First-principles data

formula & space group & functional & average volume per atom [A^3/atom] \\
\hline
CoPt₂NiSi₂ & R3m & DFT (PBEsol) & 14.1 \\